Simulation summary

At the optB88-vdW level, CuGaMgRh (space group F-43m, no. 216) shows a formation energy of -0.38 eV per atom.

At the PET-OMAD-S (machine-learned potential) level, AlCNbTi (space group P-6m2, no. 187) shows a formation energy of -0.69 eV per atom.

At the r2SCAN+SOC level, GaMgSrZn2 (space group Imm2, no. 44) shows a formation energy of -0.29 eV per atom.

According to r2SCAN, GaN4ScY2 (space group Pmmm, no. 47) has a formation energy of -1.43 eV per atom.

According to MS0, CaGa2Mg (space group Fm-3m, no. 225) has a formation energy of -0.31 eV per atom.

At the HSE06 level, HgMg2O3 (space group P4/nmm, no. 129) (remark: doubtful: it includes the strain energy of another functional's geometry) shows a formation energy of -1.81 eV per atom.

At the RPA@r2SCAN level, SrVAsO6 (space group P312) shows a formation energy of -2.30 eV per atom.

According to PBEsol, Ag2Ca2SrZn (space group C2/m, no. 12) has a formation energy of -0.22 eV per atom.

According to HSE06, Hg3ZnS3Te (space group Pm) has a formation energy of -0.38 eV per atom.

At the r2SCAN level, CaO2Zn (space group Pnma, no. 62) shows a formation energy of -2.39 eV per atom.

At the LDA level, B19 IrW (space group Pmma, no. 51) (remark: doubtful: it includes the strain energy of another functional's geometry) shows a formation energy of -0.31 eV per atom.

At the PBEsol level, AlN3Zr4 (space group Pm-3m, no. 221) shows a formation energy of -0.97 eV per atom.